## rhombohedral magnesium tantalate [R3, No. 146], temperature: 300
r²SCAN results
r2SCAN-BTE phonon thermal conductivity at 300 K, maximised over all directions: 10.77 W/(m K)
average lattice thermal conductivity κL at 300 K without isotope scattering (Boltzmann transport equation, r2SCAN): 9.84 W/(m K)
τ_4ph⁻¹/τ_tot⁻¹ for heat-carrying modes (r2SCAN-BTE, T = 300 K): 3.5 %
phonon mean-free-path at a normalised accumulated thermal conductivity of 0.5 at 300 K (Peierls–Boltzmann equation, r²SCAN): 52.0 nm
a-axis lattice thermal conductivity at 300 K (r2SCAN, phonon BTE): 9.35 W/(m K)
κ_lat,b (300 K, BTE, r2SCAN): 9.35 W/(m K)